DFT-r2SCAN gives a neutral Ba vacancy (14-fold site) in Au4 Ba3 Mg4 [Immm] (33-atom cell) a DOS near E_F (about ±0.4 eV) of 0.497 states/eV per atom.

DFT-r2SCAN gives the neutral Sr self-interstitial in Ge1 Ni2 Sr1 [P63/mmc] (32-atom cell) a DOS near E_F (about ±0.4 eV) of 0.606 states/eV per atom.

DFT-HSE06 gives Ba5 Zn6 [P-6m2] a DOS near E_F (about ±0.4 eV) of 0.705 states/eV per atom.

N12-SX predicts that substitutional Zn on the Mg site in Ba1 Ca1 Mg1 [I4mm] (1 in 9) has a DOS near E_F (about ±0.4 eV) of 0.876 states/eV per atom.

DFT-HSE06 predicts that P2 Rh5 Sr1 [Immm] has a DOS near E_F (about ±0.4 eV) of 0.322 states/eV per atom.

rMS-RPBEl predicts that a neutral Ge vacancy in Nb2BGe [P63/mmc] (32-atom cell) (remark: doubtful) has a DOS near E_F (about ±0.4 eV) of 0.513 states/eV per atom.

DFT-r2SCAN predicts that Cd3 La1 Mg1 Sr3 [I4/mmm] has a DOS near E_F (about ±0.4 eV) of 0.789 states/eV per atom and an enthalpy of mixing ΔH_mix from the P4/mmm end members Sr3Mg4La and Sr3Cd4La of 0.657 meV/atom.

r2SCAN+SOC predicts that substitutional Cd on the Al site (site 3 of 3) in Al3 Hf1 Ni4 [P4/mmm] (1 in 12) has a DOS near E_F (about ±0.4 eV) of 0.518 states/eV per atom.

DFT-HSE06 gives a neutral In-on-Si antisite defect (site 2 of 3) in In1 La2 Pd3 Si4 [P-4m2] (30-atom cell) a DOS near E_F (about ±0.4 eV) of 0.282 states/eV per atom.

BEEF-vdW gives Fe5CoPtNi5 [Cm] a DOS near E_F (about ±0.4 eV) of 0.917 states/eV per atom, a degree of spin polarisation around E_F of -54.58 % and a largest single-site spin moment (m_max) of 2.707 μB.

DFT-HSE06 gives substitutional Li on the Ag site in Ag1 Pd2 Sc1 [P4/mmm] (1 in 8) a DOS near E_F (about ±0.4 eV) of 0.317 states/eV per atom.

DFT-r2SCAN predicts that a neutral Zr-on-Ge antisite in Zr3Ge [P1] (32-atom cell) has a DOS near E_F (about ±0.4 eV) of 0.920 states/eV per atom.

r2SCAN+SOC predicts that Ta2MoPd [P4/mmm] has a DOS near E_F (about ±0.4 eV) of 0.763 states/eV per atom.

DFT-r2SCAN predicts that substitutional Bi on the Mo site (site 2 of 3) in Mo3 S2 Se6 Ti1 [P3m1] (1 in 12) has a DOS near E_F (about ±0.4 eV) of 0.264 states/eV per atom.

MGGAC gives a neutral Al-on-As antisite defect (site 1 of 8) in Al3 As8 B4 In1 [Cm] (48-atom cell) a DOS near E_F (about ±0.4 eV) of 0.067 states/eV per atom.

HSE03 predicts that neutral N in an interstitial position in Nb1 Si6 Ti5 [Immm] (24-atom cell) has a DOS near E_F (about ±0.4 eV) of 0.411 states/eV per atom.

DFT (LDA) gives S1 V2 [P4/nmm] a DOS near E_F (about ±0.4 eV) of 0.741 states/eV per atom.

DFT-r2SCAN predicts that a neutral La vacancy in Fe2 La1 [Fd-3m] (24-atom cell) has a DOS near E_F (about ±0.4 eV) of 0.836 states/eV per atom, a degree of spin polarisation around E_F of -52.91 % and a largest single-site spin moment (m_max) of 2.802 μB.

r2SCAN+SOC predicts that Cu1 Ga6 Sr1 [P4/mmm] has a DOS near E_F (about ±0.4 eV) of 0.238 states/eV per atom.

DFT (LDA) predicts that chromium metal [Im-3m] has a DOS near E_F (about ±0.4 eV) of 0.774 states/eV per atom.

DFT-PBEsol predicts that Al7 Ba2 Mg1 [P-4m2] has a DOS near E_F (about ±0.4 eV) of 0.307 states/eV per atom.

DFT-r2SCAN predicts that Co6 Fe1 Hf2 [C2/m] has a DOS near E_F (about ±0.4 eV) of 0.934 states/eV per atom, a degree of spin polarisation around E_F of -54.53 % and a largest single-site spin moment (m_max) of 2.561 μB.

DFT-r2SCAN gives neutral He in an interstitial position in Au5 Ge3 Sr4 [Cm] (36-atom cell) a DOS near E_F (about ±0.4 eV) of 0.302 states/eV per atom.

HSEsol gives Co1 Ni1 Ti2 [Amm2] a DOS near E_F (about ±0.4 eV) of 0.485 states/eV per atom.

DFT-r2SCAN predicts that substitutional Sb on the Bi site in Bi2 Ni1 O8 Pt1 [P2/m] (1 in 4) has a DOS near E_F (about ±0.4 eV) of 0.170 states/eV per atom, a degree of spin polarisation around E_F of -16.80 %, a M_tot per cell of 3.968 μB and a largest single-site spin moment (m_max) of 1.630 μB.

vdW-DF3-opt2 gives Ca5 Pt2 [P-1] a DOS near E_F (about ±0.4 eV) of 0.552 states/eV per atom.

DFT-PBEsol predicts that In substituting for Al in MnAlSi [P4/nmm] (1 in 8) has a DOS near E_F (about ±0.4 eV) of 0.554 states/eV per atom, a degree of spin polarisation around E_F of -38.82 %, a M_tot per cell of 11.99 μB and a largest single-site spin moment (m_max) of 1.715 μB.

HSE12s gives S substituting for Se (site 2 of 2) in NbSe2 [P63/mmc] (1 in 32) (remark: doubtful: the cells may differ in a second way, such as a distortion that only some of them made, so their differences needn't come from the stated change) a DOS near E_F (about ±0.4 eV) of 0.482 states/eV per atom.

HISS predicts that substitutional Hg on the Au site in Au3 In4 [I-43d] (1 in 12) has a DOS near E_F (about ±0.4 eV) of 0.265 states/eV per atom.

rVV10 gives pentatantalum trisilicide [Fmmm] a DOS near E_F (about ±0.4 eV) of 0.372 states/eV per atom.

MS-PBEl gives Al1 Zn7 [C2/m] a DOS near E_F (about ±0.4 eV) of 0.319 states/eV per atom.

DFT-PBEsol gives substitutional Ag on the In site in blue gold (AuIn2) (1 in 16) a DOS near E_F (about ±0.4 eV) of 0.341 states/eV per atom.